Computed values

When the Ga2Se5(10-1) surface (No. 12) (terminated by half a plane of Se, with Se and Se beneath, from the bulk band edges) is calculated with hybrid DFT (HSE06), the valence band maximum below the vacuum level is 5.73 eV.